First-principles data

formula & case & method & remark & result \\
\hline
substitutional N on an O site near the amorphous Al$_{2}$O$_{3}$/amorphous InGa$_{3}$Zn$_{2}$O$_{8}$ interface & 2.5 Å into the amorphous InGa3Zn2O8 from interface 1 & hybrid DFT (HSE06) & one site in one model; a metastable level; the glass itself may hold the carrier; includes a wider rearrangement of the stack; an unsure charge correction; this method missed its lab check & defect level (+5/+4) above E$_{V}$ of a-InGa$_{3}$Zn$_{2}$O$_{8}$ 2.81 eV; defect level (+4/+3) above E$_{V}$ of a-InGa$_{3}$Zn$_{2}$O$_{8}$ 2.39 eV; defect level (+3/+2) above E$_{V}$ of a-InGa$_{3}$Zn$_{2}$O$_{8}$ 1.98 eV; defect level (+2/+1) above E$_{V}$ of a-InGa$_{3}$Zn$_{2}$O$_{8}$ 2.47 eV \\
a-InGaZnO (In:Ga:Zn = 1:2:1) & In atom (bonded to 6 O; 3.66 Å from the defect) at interstitial H (charge +1; as a hydroxyl; nearest metals Ga at 2.3 Å, In at 2.6 Å, Ga at 2.8 Å, Ga at 2.8 Å and Ga at 2.9 Å) & DFT (r2SCAN) & not checked against measurements; a learned potential made the glass; without the cell's charged background, about 0.2 eV higher per unit of positive charge; with the core hole its sign may differ & initial-state ΔBE(In 1s) vs. the In mean in the defect-free film 0.75 eV; defect-induced initial-state shift in the In 1s binding energy of the same atom 0.06 eV \\
clean Ge(100)-p(2×2) with buckled dimers & C atom (bonded to 3 H and Al; one of 2 alike) of intact adsorbed AlMe2(OiPr), coverage 0.78 per nm² & r2SCAN ΔSCF on r2SCAN+rVV10 geometries & its lab check passed, but had no case like this & C 1s binding energy (referenced to the vacuum level of the adsorbate-free surface, calibrated to one measured line) 287.98 eV \\
the gas-phase dissociative ionization e⁻ + Hf(NHtBu)(OMe)3 → Hf(OMe)3 + NHtBu⁺ (rearranged) + 2 e⁻ & - & B2GP-PLYP-D3(BJ)//ωB97X-D3(BJ) & not checked against measurements & thermochemical onset at 0 K 9.29 eV \\